HSE06 on r2SCAN geometries gives an In atom (bonded to 6 O; 3.79 Å from the defect) at an O vacancy (charge +2; the missing O was bonded to 3 In; nearest metals In at 2.0 Å, In at 2.5 Å, In at 3.4 Å, In at 3.5 Å and In at 3.7 Å) in a-In-Zn-O (cation ratio In:Zn = 2:1) (remark: such values missed their lab check, which had only other elements; a learned potential made the glass) a quadrupole coupling C_Q of ¹¹⁵In of -131 MHz. r2SCAN on HSE06 geometries predicts that Rh in an interstitial position in gallium mononitride (GaN) (charge 0, spin 1/2, about C1 symmetry, nucleus: Ga with 4 N at 1.89 to 2.12 Å and 1 Rh at 2.30 Å, 2.3 Å from the atom with the most spin) has a quadrupole coupling eQVzz/h of ⁶⁹Ga of 41.5 MHz and a net spin on the atom (in its Voronoi cell) of 0.000 electrons. rev-vdW-DF2//r2SCAN+rVV10 gives octafluorocyclobutane adsorbed on hydroxylated β-Ga2O3(010), with 5.8 terminal OH and 5.8 bridging OH per nm² (associative (non-dissociative) adsorption at 0.73 nm⁻²) (remark: not checked against measurements) an adsorption energy (negative if bound) of -0.39 eV. hybrid DFT (HSE06) predicts that a substitutional O atom paired with a substitutional Sn atom in carbon (C) [Fd-3m, #227] (charge +1, spin 1/2, about Cs symmetry, nucleus: C with 4 C at 1.53 to 1.55 Å, 2.32 Å from the atom with the most spin, mean of 2 alike) has a principal ¹³C hyperfine value (smallest in size) of 33.8 MHz, a principal ¹³C hyperfine value (middle in size) of 34.1 MHz, a principal ¹³C hyperfine value (largest in size) of 50.3 MHz and a core-polarization part of the isotropic ¹³C hyperfine coupling of -4.82 MHz. B3LYP-D4/C-PCM gives the first transition state of wet HF etching of the Si-N bond in Si(NHSiH3)F2-NHSiH3, a silicon nitride cluster model, with HCl in the solution (3 further explicit waters, etchant at 1 mol/L, its parts already together, associative path; at this point: Si-F forms and H transfer) a Si-N distance (bond to the leaving group) of 1.794 Å, a magnitude of the imaginary frequency of 85 cm-1, a Si-F distance (forming bond) of 2.761 Å and an angle between the forming bond and the bond to the leaving group of 69 degrees. LAK on r2SCAN geometries predicts that an O atom (bonded to 3 Ga; 2.11 Å from the defect) at interstitial H (charge +1; as a hydroxyl; nearest metals Ga at 2.5 Å, In at 2.6 Å, In at 2.9 Å, Ga at 3.1 Å and Ga at 3.2 Å) in a-In-Ga-O (cation ratio In:Ga = 1:1) (remark: such values missed their lab check; a learned potential made the glass; the sign means little, as η is near 1) has a quadrupole coupling C_Q of ¹⁷O of -3.33 MHz. r2SCAN ΔSCF on r2SCAN+rVV10 geometries predicts that a C atom (in a molecule with no bond to the surface; bonded to 2 O and C) of intact adsorbed EtCOOH on β-Si3N4(0001) with 6.0 NH2 and 6.0 NH per nm² (coverage 0.67 per nm²) (remark: not checked against measurements) has an initial-state part of the C 1s shift (relative to C bonded to 2 O and C in gaseous EtCOOH) of -1.03 eV. hybrid DFT (HSE06) gives a Ge DB backed by three Ge atoms near the Ge(001)/GeO2 interface (1.5 Å into the Ge from interface 2, total charge 0, reaction: Ge• + H2 → Ge-H + H) (remark: one path at one site in one model; not checked against measurements) a reaction energy from separated reactants to separated products of 1.45 eV.